{"compound": "Zr2N", "space_group": "I4_1/amd, tetragonal", "method": "DFT-r2SCAN", "crystallographic density Dx [g cm⁻³]": 6.62, "energy relative to competing phases [meV/atom]": 8, "DOS(EF) [per eV per atom]": 0.40}
{"compound": "Ca3Hg2", "space_group": "P4/mbm, tetragonal", "method": "DFT-r2SCAN", "crystallographic density Dx [g cm⁻³]": 5.74, "energy relative to competing phases [meV/atom]": -1, "E_coh [eV atom⁻¹]": 1.95, "DOS(EF) [per eV per atom]": 0.72}
{"compound": "Ti6BP2", "space_group": "P-62m, hexagonal", "method": "DFT-r2SCAN", "crystallographic density Dx [g cm⁻³]": 4.76, "energy relative to competing phases [meV/atom]": -22, "E_coh [eV atom⁻¹]": 5.58, "DOS(EF) [per eV per atom]": 0.29}
{"compound": "LuInF6", "space_group": "Fm-3m, cubic", "method": "DFT-r2SCAN", "crystallographic density Dx [g cm⁻³]": 4.52, "energy relative to competing phases [meV/atom]": 41, "E_coh [eV atom⁻¹]": 5.06}